Computed values

BaAl2Ge2 (I4/mmm) was studied in r²SCAN (remark: doubtful: it relaxed to a cell whose proportions differ from the given one's by over 8%), where its density of states N(E) averaged over approximately EF ± 0.2 eV equals 0.181 states/eV per atom. The (010) surface of Y4RhNi (C2/c) (13.1 Å film) was studied in GGA-PBEsol, where its density of states N(E) averaged over approximately EF ± 0.2 eV equals 1.082 states/eV per atom. Within BLYP, Ag3Al (P-6m2) is found to have a density of states N(E) averaged over approximately EF ± 0.2 eV of 0.199 states/eV per atom. Within GGA-PBEsol, NbNiGe(100) (Pnma) (6.2 Å film) is found to have a density of states N(E) averaged over approximately EF ± 0.2 eV of 1.148 states/eV per atom.